DFT results

Task: estimate the r2SCAN+rVV10 result for the etch step (*O)2SiF2 + H2O(g) → (*O)SiF2(OH) + *OH (H2O breaking the Si-O back bond; once the site has reacted with 1 HF) on amorphous SiO₂ terminated with free OH groups at 1.4 per nm² (Si site with initial bond lengths Si-F 1.58, 1.58 Å and Si-O 1.59, 1.61 Å, breaking the 1.61 Å bond, 1.45 nm² cell) (remark: one patch of a glass that a learned potential made; one site of one small amorphous model; the surface is metastable, as it has a lower form).
Answer: calculated thin-slab energy gap before the reaction step, taking surface states into account 6.00 eV, calculated band gap of the thin slab at the transition state, including surface states 5.88 eV and calculated HOMO–LUMO gap of the thin slab with the reaction products adsorbed, including surface states 5.95 eV